First-principles data

| compound | system | method | remark | result |
|---|---|---|---|---|
| a-Ga-Zn-O (cation ratio Ga:Zn = 5:1) | O atom (bonded to 2 Ga and 1 Zn; 3.06 Å from the defect) at an O vacancy (charge +2; the missing O was bonded to 2 Ga and 1 Zn; nearest metals Ga at 2.1 Å, Ga at 2.5 Å, Zn at 2.6 Å, Ga at 2.9 Å and Ga at 3.3 Å) | LAK on r²SCAN geometries | such values missed their lab check; a learned potential made the glass; includes a lasting rearrangement of the glass | ¹⁷O C_Q 5.97 MHz |
| pristine Cu₂O (111) facet | C atom (in C2H5; bonded to 3 H and C) of reacted AlEt3 (split into C4H10Al (on Cu and O) and C2H5O (with O from the slab, with no bond to the surface)), coverage = 0.81/nm2 | r²SCAN ΔSCF on r²SCAN+rVV10 geometries | not checked against measurements; another termination may be more stable; the surface is metastable, as it has a lower form; other products may be lower | EB(C 1s) − EB(C 1s of C bonded to 3 H and C in gaseous AlEt3) -0.35 eV; ΔEi of the C 1s level w.r.t. C bonded to 3 H and C in gaseous AlEt3 1.12 eV; ΔEFS(C 1s) relative to C bonded to 3 H and C in gaseous Al(C2H5)3 -1.47 eV |